Simulation summary

r²SCAN on r²SCAN+rVV10 geometries run on Si0.5Ge0.5(100)-(2×1), with one Cl on each dimer atom, surface Si atom (bonded to Cl, Ge and Si, and to O of the adsorbate; 2.3 Å below the adsorbate-free surface's top heavy atom) beside intact adsorbed O2, coverage 0.82 per nm² (remark: one random arrangement of the alloy; at best metastable, as a reacted form is lower; a bond of the surface opens) finished: ground-state Bader charge of Si = 1.33 e, final-state Bader charge of Si, including the core-hole charge = 0.70 e